Compound  Case  Functional  Remark  Result
(0001) surface of ruthenium with all fcc hollow sites occupied by hydrogen atoms  reaction HfCp(NMe2)3 → Hf(NMe2)3* + C5H5* (HfCp(NMe2)3 = (cyclopentadienyl)tris(dimethylamido)hafnium), A = 1.01 nm² per cell  r²SCAN+rVV10  this method missed its lab check on barriers; crowded by its periodic images  apparent barrier (transition state vs. separated reactants) 0.85 eV
a-SiO$_2$ with an OH site density of 4.1 sites/nm²  reaction [C5H13O2Si]* + Ru(PhEt)(Et-chd) → [C5H13O2Si]Ru(PhEt)* + Et-chd (Ru(PhEt)(Et-chd) = (1-ethyl-1,4-cyclohexadiene)(ethylbenzene)ruthenium) at a full inhibitor layer of trimethoxy(propyl)silane (bound by Si(nPr)(OMe)3 + H* → SiC5H13O2* + CH4O; 2.8 per nm²), A = 1.45 nm² per cell  optB88-vdW//r²SCAN+rVV10  not checked against measurements; from a constrained structure, not a true saddle; one patch of a glass that a learned potential made; the constraint may raise the top; the slab has a lower form; the true top may be higher  apparent barrier (transition state vs. separated reactants) 1.94 eV
bare W(110)  reaction Hf(MeCp)2Me(OMe) → C14H19HfO* + H* (by C-H scission; Hf(MeCp)2Me(OMe) = methoxo(methyl)bis(methylcyclopentadienyl)hafnium) at a full inhibitor layer of trimethoxy(propyl)silane (bound by Si(nPr)(OMe)3 → SiC5H13O2* + CH2O* + ½ H2; 2.0 per nm²), 1.48 nm² cell  optB88-vdW//r²SCAN+rVV10  not checked against measurements; the reference layer relaxed to a lower form  apparent barrier (transition state vs. separated reactants) 0.74 eV; activation barrier relative to the adsorbed state 2.13 eV; change in transition-state energy on inhibition, inhibited minus uninhibited, most favourable site on each surface 2.98 eV
amorphous Si3N4 with 4.3 NH2 and 4.3 NH per nm²  reaction [C5HF6O2]* + Mo(CO)6 → [C5HF6O2]Mo(CO)5* + CO at a full inhibitor layer of hexafluoroacetylacetone (enol) (bound by Hhfac + NH2* → C5HO2F6* + NH3; 1.7 per nm²), less one molecule per cell,, 1.16 nm² cell  rev-vdW-DF2//r²SCAN+rVV10  not checked against measurements; its edge-sharing tetrahedra may be unusually reactive; one patch of a glass that a learned potential made; the slab has a lower form  apparent barrier (transition state vs. separated reactants) 0.95 eV; activation barrier relative to the adsorbed state 1.51 eV; ΔE, separated reactants → adsorbed products 0.46 eV; reaction energy from the separated reactants to the separated products 0.66 eV
a-Al$_2$O$_3$ with an OH site density of 7.2 sites/nm²  reaction Mo(CO)6 → Mo(CO)5* + CO at a full inhibitor layer of trichloro(propyl)silane (bound by Si(nPr)Cl3 + H* → SiC3H7Cl2* + HCl; 2.7 per nm²), less one molecule per cell,, A = 1.11 nm² per cell  r²SCAN+rVV10  not checked against measurements; an unconfirmed saddle; one patch of a glass that a learned potential made; the slab has a lower form  apparent barrier (transition state vs. separated reactants) 0.67 eV; activation barrier relative to the adsorbed state 1.50 eV